{"formula": "bare α-quartz SiO₂(0001), closed by siloxane bridges", "case": "one impact of a neutral 25 eV Ar atom, incident along the normal, aimed at a point 0.1 Å from the highest Si atom, on a line that passes 1.57 Å from O at the top and 1.51 Å from O 0.1 Å below the top, slab at 0 K", "xc": "r2SCAN molecular dynamics", "remark": "not checked against measurements; one trajectory, not a mean", "final number of broken substrate bonds": 0.00}
{"formula": "adsorbate-free Cu(111)", "case": "one impact of a neutral 50 eV Ar atom, polar angle of incidence 30°, impact parameters of 0.53 Å and 1.92 Å with respect to two first-layer Cu atoms, surface temperature 0 K", "xc": "r2SCAN molecular dynamics", "remark": "not checked against measurements; one trajectory, not a mean", "number of lost slab bonds between the atoms that remain, after relaxing": 24, "number of bonds formed in the slab between the remaining atoms after relaxation": 18}
{"formula": "1L-WSe₂", "case": "one impact of a neutral 35 eV Ar atom, incidence along the surface normal, lateral distance 0.51 Å to an Se at the top and 1.48 Å to a W 1.7 Å below the top, slab temperature 0 K", "xc": "r2SCAN molecular dynamics", "remark": "not checked against measurements; a longer run might end differently; one trajectory, not a mean", "number of lost slab bonds between the atoms that remain, after relaxing": 0.00, "number of bonds formed in the slab between the remaining atoms after relaxation": 0.00}
{"formula": "restructured a-Si₃N₄ with NH₂ and NH", "case": "one impact of a neutral 25 eV Ne atom, normal incidence, impact line 1.12 Å from a N atom 4.2 Å below the top and 0.41 Å from a Si atom 5.2 Å below the top, slab at 0 K", "xc": "r2SCAN molecular dynamics", "remark": "not checked against measurements; one trajectory, not a mean; a learned potential made the glass", "final number of broken substrate bonds": 0.00}
{"formula": "bare TiN(100)", "case": "one impact of a neutral 50 eV Ar atom, incident at 75° from the normal, on a line that passes 1.24 Å from N at the top and 1.97 Å from Ti 0.2 Å below the top, slab at 0 K", "xc": "r2SCAN molecular dynamics", "remark": "not checked against measurements; one trajectory, not a mean", "final number of broken substrate bonds": 0.00}